According to r2SCAN+rVV10, the (101) facet of tetragonal InAgS₂ has a semilocal ionisation energy of 5.88 eV and a semilocal electron affinity of 5.01 eV.

At the r2SCAN meta-GGA level, Fe₂GeO₅ in #2 shows an energy of the cheapest swap of two unlike atoms of 0.33 eV.

At the r2SCAN meta-GGA level, RhMg₂Ce in #63 shows a density of 5.42 g/cm³, an energy above competing phases of 14 meV/atom, a cohesive energy of 3.65 eV/atom and a states at Fermi level of 0.95 per eV per atom.

At the an optimally tuned hybrid with spin-orbit coupling level, InScF₆ in #148 shows a theoretical band gap of 11.55 eV.